| crystal | symmetry | method | magnetic moment per atom [μB/atom] |
|---|---|---|---|
| Co4Ni | Immm, #71 | r²SCAN | 1.62 |